According to HSE06, V_O with 2 N substituting for 2 adjacent O, near the amorphous SiO$_2$/amorphous InGaZnO$_4$ interface (depth in a-InGaZnO$_4$ = 1.2 Å, relative to interface 2) (remark: one site in one model; the glass itself may hold the carrier; this method missed its lab check) has a Fermi level above the amorphous InGaZnO$_4$ VBM at which charge states +1 and 0 have equal formation energy of 0.92 eV.